Computed values

[PBE] PdAu [R3̄m], (112̄0) facet, 7.2 Å thin film: mean nearest-neighbour distance = 2.774 Å, z_max − z_min of the slab's atomic positions = 5.676 Å, shortest nearest-neighbor distance = 2.727 Å
[PET-OMat-S (machine-learned potential)] CsCl-type CaCd, (110) facet, 8.0 Å thin film: surface energy per unit area = 0.53 J/m2
[PBE+D3(BJ)] In₅GaSe₆ [Cm]: average layer-to-layer distance = 8.259 Å
[PBEsol] Li₂SrHfGe₂ [P6̄2m], Bi replacing Ge (Bi_Ge) (next to 6 Li), 1 in every 12 substituted: energy of substitution = -0.18 eV